Calculated properties

compound  symmetry  method  L* value  colour parameter a*  CIELAB b*  C*ab
tetragonal scandium titanium arsenide Sc4TiAs5  I4/m, #87  r2SCAN meta-GGA  72  -1  1  1
tetragonal La-Ag-Zn compound LaAg2Zn2  I4/mmm, #139  r2SCAN meta-GGA  85  -1  1  2
hexagonal TiVGeC  P63mc, #186  r2SCAN meta-GGA  75  -1  2  3
tetragonal La-Ir-Cu-Ga compound La2IrCu3Ga4  P-4m2, #115  r2SCAN meta-GGA  80  0.00  8  8
CaRhPtGa2  P4/nmm  r2SCAN meta-GGA  84  -1  6  7
Ca2Zn5Al3  P-4m2  r2SCAN meta-GGA  80  2  -4  4
Sc8OSe4S3  R-3m  r2SCAN meta-GGA  74  -1  28  28
Zr4GeC3  P63/mmc  r2SCAN meta-GGA  75  1  2  3
Pd12Au3Sn  P4/mmm  r2SCAN meta-GGA  83  0.00  5  5
orthorhombic Ba2CuAsP  Pmmn, #59  r²SCAN+rVV10  64  -6  2  6
rhombohedral Fe-Co compound Fe6Co  R-3, #148  r2SCAN meta-GGA  78  0.00  3  3
monoclinic Mg-Zn-Ga compound Mg8ZnGa2  C2/m, #12  r2SCAN meta-GGA  91  -1  -2  2
rhombohedral Ba-Mg-Ag-Au compound BaMg4Ag2Au  R-3m, #166  r2SCAN meta-GGA  87  1  0.00  1
orthorhombic strontium copper silicide SrCu4Si2  Cmmm, #65  r2SCAN meta-GGA  76  3  6  7
Ni2In-type MnNiGe  -  r2SCAN meta-GGA  78  0.00  4  4
tetragonal rhodium iron silicide Rh2FeSi  I4/mmm, #139  r2SCAN meta-GGA  77  -2  -5  5